At the rev-vdW-DF2 level, CH adsorbed on Ru(0001) precovered with 7.9 F per nm² (1.02 nm² cell) shows a shortest bond from adsorbate C to surface Ru of 1.99 Å and a C-H bond length within the adsorbate of 1.11 Å.